First-principles data

compound & space group & system & theory & remark & highest-frequency Γ mode without LO–TO splitting [cm⁻¹] \\
\hline
Cs$_{4}$Au$_{2}$BiP & Amm2 & - & PET-OMat-S (machine-learned potential) & without LO-TO splitting & 291 \\
Pt$_{2}$CoAl$_{4}$ & P4/mmm & - & HSE06 hybrid DFT & without LO-TO splitting & 363 \\
MnFePt$_{3}$Ni$_{3}$ & C2/m & - & GGA-PBEsol & without LO-TO splitting & 272 \\
HfVW2N2 & Amm2 & - & MACE-MPA-0 (machine-learned potential) & without LO-TO splitting & 544 \\
C$_{2}$H$_{2}$N$_{2}$S$_{2}$ & Pbca & at p = 1.5 GPa & HSE06+D3(BJ) & without LO-TO splitting & 3216 \\
Sc4AsSe3 & I4/mmm & - & HSE06 hybrid DFT & without LO-TO splitting & 276 \\
Co2Ag2CuIr & C2/m & - & PET-OMat-S (machine-learned potential) & without LO-TO splitting & 247 \\
C$_{2}$H$_{4}$O$_{2}$SSe & Pc & at p = 6 GPa & rVV10 & without LO-TO splitting & 3169 \\
CoPt$_{6}$Fe$_{5}$ & Cmmm & - & PET-OMat-S (machine-learned potential) & without LO-TO splitting & 251 \\
Pb$_{2}$In$_{2}$O$_{5}$ & Immm & - & SevenNet-l3i5 (machine-learned potential) & without LO-TO splitting & 798 \\
LiGaC & P6$_{3}$/mmc & - & PET-OMAD-S (machine-learned potential) & without LO-TO splitting & 659 \\
NdSBr & P4/nmm & - & SevenNet-0 (machine-learned potential) & without LO-TO splitting & 281 \\
C$_{5}$H$_{4}$N$_{2}$O$_{3}$S$_{2}$ & P$\bar{1}$ & - & PET-MAD-S 1.6+D3(BJ) (machine-learned potential) & without LO-TO splitting & 3550 \\
Ga$_{3}$NAs$_{2}$ & I$\bar{4}$m2 & - & r2SCAN meta-GGA & without LO-TO splitting & 452 \\
LaZnP & P6$_{3}$/mmc & - & PET-OMAD-S (machine-learned potential) & without LO-TO splitting & 323 \\
BaPtBiO$_{6}$ & P312 & - & SevenNet-0 (machine-learned potential) & without LO-TO splitting & 564 \\